tetragonal CoNiO$_{4}$Rh (P4$_{1}$22, tetragonal) was studied in HSE06 hybrid DFT, where its computed VBM–CBM gap equals 0.62 eV.